Simulation summary

We ran vdW-DF-cx on NbMo2S3Te2Se in Cm, #8 and found that its theoretical band gap E_g is 0.00 eV. We ran r2SCAN meta-GGA on TlHgSbBr6 in P312, #149 and found that its electron effective mass m* is 1.05 m_e. When Pb4GaTaO8 in Cmmm, #65 (at 2 GPa) is calculated with HSE06 hybrid DFT, the unit cell dimension a is 5.543 Å, the unit cell dimension b is 12.87 Å, the c is 5.539 Å, the crystallographic density D_x is 10.14 g/cc and the average nearest-neighbour interatomic distance is 2.123 Å. We ran DFT (PBEsol) on Ba2Pd6GaAs in R-3m, #166 and found that its incompressibility is 92 GPa. We ran r2SCAN meta-GGA on GaAl2B2Sb5 in R3m, #160 (at 4 GPa) and found that its V/N is 23.5 A^3/atom. We ran PBE0 on RbAuH2S2 in Pm, #6 and found that its theoretical lowest direct band-gap energy E_dir is 3.052 eV. We ran MS-PBEl on V2InC in P6_3/mmc, #194 and found that its ΔH_f is -0.39 eV per atom. We ran PBEsol+D3(BJ) on CaAsO3 in R-3 and found that its electron effective mass m* is 0.43 m_e. When Cs2TaBr6 in Fm-3m is calculated with DFT (PBEsol), the Voigt-Reuss-Hill Poisson ratio ν_VRH is 0.262, the longitudinal wave speed c_L in a polycrystal is 2.021 km s⁻¹, the transverse acoustic velocity v_T in polycrystalline form is 1.147 km s⁻¹ and the θ_D from the mean sound velocity is 117.8 K. We ran DFT-LDA on Sr2MnNbO6 in I4/m and found that its theoretical band gap E_g is 0.00 eV. When MgAu2F12 in P-4m2, #115 is calculated with GLLB-SC, the theoretical band gap E_g is 2.86 eV. We ran r2SCAN meta-GGA on MgPd5Ag2 in I4/mmm and found that its V/N is 15.6 A^3/atom.